Calculated properties

We ran GGA-PBEsol on CrB-type calcium monosilicide (-0.8% biaxial strain in the (001) plane) and found that its longest distance from Ca to its first shell of neighbours is 3.879 Å and its strain normal to the (001) plane is 0.398 %.